With DFT (r2SCAN), we obtain for polar orthorhombic (Pca21) ZrO2 with Se on 6.25% of the anion sites (at zero stress, Zr32O60Se4 supercell without domain walls, tensor axes: 1 long axis, 3 along P (P = 0 in fluorite)) (remark: not checked against measurements) a second-order elastic constant C11 of 337 GPa, a second-order elastic constant C22 of 347 GPa, a second-order elastic constant C33 of 279 GPa, a second-order elastic constant C23 of 105 GPa, a second-order elastic constant C13 of 94 GPa and a second-order elastic constant C12 of 130 GPa. Calculations on the aqueous cleavage of the Si-Cl bond of Si(OH)3-Cl by acid hydrolysis with H3O⁺ (3 further explicit waters, etchant at 1 mol/L, associative path) with ωB97M-V/SMD//B3LYP-D4 (remark: this method missed its lab check; probably too high, as the hydronium must stay beside the bond) yield a largest free energy barrier at 25 °C measured from the reactants or any preceding minimum of 64.6 kJ/mol, a log10 of the reaction rate per bond in 1/s from the Eyring equation at 25 °C with 1 M etchant of 1.5 and a dilute-limit log k at 25 °C (k = second-order Eyring rate constant per bond in M⁻¹ s⁻¹) of 1.5.